Computed values

When the reaction O-SiMe2(NMe2)* + H2O2 → O-SiMe2(OOH)* + HNMe2 (co-reactant's ligand exchange; following O-H* + SiMe2(NMe2)2 → O-SiMe2(NMe2)* + HNMe2; the grafted Si is bonded to one O of the surface) on α-cristobalite SiO2(101) with 4.9 single silanols per nm² (1.63 nm² cell) is calculated with r²SCAN+rVV10 (remark: not checked against measurements), the E<sub>ads</sub> before reaction (negative = bound) is -0.77 eV, the reaction energy from separated reactants to separated products is -0.36 eV, the reaction energy from separated reactants to separated products, best site found is -0.43 eV, the ΔE<sub>rxn</sub> from the separated reactants to the adsorbed products, prior to desorption is -1.38 eV and the energy cost of desorbing the gaseous product from the surface is 1.02 eV.
We ran r²SCAN on HSE06 geometries on the point defect N<sub>i</sub> in InGaZnO<sub>4</sub> [P2/m] (Ga and Zn ordered in rows, charge +2, spin 1/2, about Cs symmetry, nucleus: O with 1 N at 1.33 Å, 1 Ga at 2.09 Å and 2 In at 2.37 to 2.39 Å, 1.33 Å from the atom with the most spin) (remark: in a test radical the isotropic part was over 25% off the all-electron value) and found that its isotropic hyperfine interaction with the oxygen-17 nucleus is -28.9 MHz and its oxygen-17 anisotropic hyperfine constant b, defined by A∥ = a + 2b is -30.8 MHz.
We ran PBEsol ΔSCF on r²SCAN+rVV10 geometries on a C atom (in C2H5S; bonded to 3 H and C) of reacted EtSH (split into C2H5S (on Mo) and H (on Mo)) on Mo(110) slab with a p(2×1) array of O adatoms in threefold-coordinated hollows (½ monolayer) (coverage 0.89 per nm²) (remark: not checked against measurements; other products may be lower; the hole is probably overscreened in this small cell) and found that its core-level C 1s binding-energy shift (relative to C bonded to 3 H and C in gaseous EtSH, after adding the adsorbate-free surface's work function) is -0.84 eV.
When cobalt at the commensurate interface between Cu(111) and the Ta-terminated (0001) surface of trigonal Ta<sub>2</sub>N (substituting on the most open Cu site, one solute atom per 0.72 nm², matched at 13:9 surface cells, rotated by 13.9°, Ta2N strained by -1.2% and -1.2%) is calculated with r2SCAN (remark: not checked against measurements; an idealized interface, with no sites tried inside the Ta2N), the segregation energy relative to a substitutional site in bulk Cu (negative = favorable segregation) is -0.25 eV.